formula  symmetry  functional  optical dielectric constant (real part, 633 nm)  ε2 at 633 nm
ZnMn2Se4  Fd-3m  DFT (r2SCAN)  2.9  5.3
Ba2Ag3ZnGa4  P-4m2  DFT (r2SCAN)  -10  16
monoclinic TiTa6Ru2  C2/m, monoclinic  DFT (r2SCAN)  2.4  30
tetragonal La2Pt4ZnSb3  P-4m2, tetragonal  DFT (r2SCAN)  3.6  15
tetragonal MgHf4Ir5  P4/mmm, tetragonal  DFT (r2SCAN)  -1.5  14
tetragonal SrCaLa2Ni  P4/mmm, tetragonal  DFT (r2SCAN)  -6.7  17
orthorhombic HfTiN  Cmmm, orthorhombic  DFT (r2SCAN)  4.3  16
monoclinic Sc6GeP2Te3  C2/m, monoclinic  DFT (r2SCAN)  6.6  12
cubic PuPt5  F-43m, cubic  DFT (r2SCAN)  -6.4  25
hexagonal Y3ZnIn3Ge2  P-62m, hexagonal  DFT (r2SCAN)  2.9  24
tetragonal In12GaSn3  P4/mmm, tetragonal  DFT (r2SCAN)  -44  22
monoclinic Mg5Zn  Cm, monoclinic  DFT (r2SCAN)  -35  13